## amorphous Si0.61Y0.39O1.8
r²SCAN+rVV10 results
remark: a learned potential made the glass
Cahill-Pohl minimum thermal conductivity at 300 K: 0.98 W/(m K)
Cahill-Pohl minimum thermal conductivity at high temperature: 1.1 W/(m K)
longitudinal speed of sound: 5.42 km/s
transverse speed of sound: 2.92 km/s